crystal	symmetry	system	theory	result
SiSb4Te7	P-3m1	biaxial ε_∥ = -2.4%, (0001) plane	DFT-HSE06	calculated min. direct gap 0.491 eV
W6PtRh	P4/mmm	-	DFT-r2SCAN	a-axis lattice constant 3.961 Å; lattice parameter c 7.924 Å; ρ 18.71 g/cm3; mean nearest-neighbour distance 2.794 Å; shortest Pt–X distance (X in the first shell) 2.801 Å; d_max from Pt to its first coordination shell 2.811 Å